With HSE, we obtain for MgZn7O8 [P3m1] a ρ of 5.31 g/cc and an E_hull (compound itself excluded from the hull) of 9 meV per atom.
With r²SCAN, we obtain for Sr2PaP3 [C2/m, No. 12] a ρ of 5.14 g/cc, an E_hull (compound itself excluded from the hull) of 25 meV per atom and a cohesive energy E_c of 4.78 eV atom⁻¹.
With r²SCAN, we obtain for VOs3B4 [P-6m2, No. 187] a ρ of 13.52 g/cc, an E_hull (compound itself excluded from the hull) of 170 meV per atom, a cohesive energy E_c of 6.94 eV atom⁻¹ and an electronic density of states at the Fermi level N(E_F) of 0.36 per eV per atom.
Calculations on Rb2CuTaTe4 [Fddd, No. 70] with r²SCAN+rVV10 yield a ρ of 5.33 g/cc and a cohesive energy E_c of 3.76 eV atom⁻¹.
With r²SCAN+rVV10, we obtain for Ta2W3Si10 [I4/mmm] a ρ of 9.62 g/cc, an E_hull (compound itself excluded from the hull) of 31 meV per atom, a cohesive energy E_c of 6.37 eV atom⁻¹ and an electronic density of states at the Fermi level N(E_F) of 0.18 per eV per atom.
With r²SCAN, we obtain for SnTaS2 [P-6m2, No. 187] a ρ of 7.19 g/cc, an E_hull (compound itself excluded from the hull) of 4 meV per atom, a cohesive energy E_c of 5.22 eV atom⁻¹ and an electronic density of states at the Fermi level N(E_F) of 0.26 per eV per atom. In experiments on SnTaS2 (P63/mmc), the density is 7.31 g/cm³ (density from cell, neutron powder diffraction).
With r²SCAN+D4, we obtain for MgSb2Te4 [R-3m, No. 166] a ρ of 5.82 g/cc and an E_hull (compound itself excluded from the hull) of 23 meV per atom.
Calculations on Mo3O7F2 [C2] with r²SCAN yield a ρ of 4.32 g/cc, an E_hull (compound itself excluded from the hull) of -18 meV per atom, a cohesive energy E_c of 5.50 eV atom⁻¹ and an electronic density of states at the Fermi level N(E_F) of 0.26 per eV per atom.
Calculations on Zr2Mo [P-3m1, No. 164] with r²SCAN+D4 yield a ρ of 7.78 g/cc, an E_hull (compound itself excluded from the hull) of 127 meV per atom and an electronic density of states at the Fermi level N(E_F) of 0.92 per eV per atom.
With r²SCAN, we obtain for Zr2ReCN [P4/nmm, No. 129] a ρ of 10.09 g/cc, a cohesive energy E_c of 7.50 eV atom⁻¹ and an electronic density of states at the Fermi level N(E_F) of 0.196 per eV per atom.
Calculations on Ra4Ba4PtHf7O24 [P-3m1, No. 164] with r²SCAN+rVV10 yield a ρ of 9.13 g/cc, an E_hull (compound itself excluded from the hull) of 15 meV per atom and a cohesive energy E_c of 6.86 eV atom⁻¹.
Calculations on tungsten digermanide (WGe2) [P6222, No. 180] with r²SCAN yield a ρ of 12.09 g/cc, a cohesive energy E_c of 5.02 eV atom⁻¹ and an electronic density of states at the Fermi level N(E_F) of 0.206 per eV per atom. As measured, WGe2 (MoSi2 type, I4/mmm) has a density of 12.1 g/cm³ (X-ray density, Ge-rich limit of homogeneity range, X-ray powder diffraction).
With r²SCAN+rVV10, we obtain for AgCuIn2Te4 [I-42m] a ρ of 6.00 g/cc, an E_hull (compound itself excluded from the hull) of 4 meV per atom and a cohesive energy E_c of 3.15 eV atom⁻¹.
Calculations on CaCu2Ga [Pna21, No. 33] with r²SCAN yield a ρ of 5.71 g/cc, an E_hull (compound itself excluded from the hull) of 6 meV per atom, a cohesive energy E_c of 3.48 eV atom⁻¹ and an electronic density of states at the Fermi level N(E_F) of 0.28 per eV per atom.
Calculations on Na2ZnPbSn4 [Cc, No. 9] with r²SCAN yield a ρ of 5.68 g/cc and a cohesive energy E_c of 2.57 eV atom⁻¹.
Calculations on NdTiNbO6 [P3, No. 143] with r²SCAN yield a ρ of 5.32 g/cc and an E_hull (compound itself excluded from the hull) of 39 meV per atom.